Crystal  Symmetry  Case  Functional  Work function φ [eV]  lab value
Al2 Cu1 Ni1  P4/mmm  (110) surface plane, film thickness 8.3 Å  revPBE  4.6  -
cubic ZrC  -  (001) surface plane, film thickness 14.1 Å  DFT (PBE)  4.0  ZrC (Fm-3m): work function 3.8 eV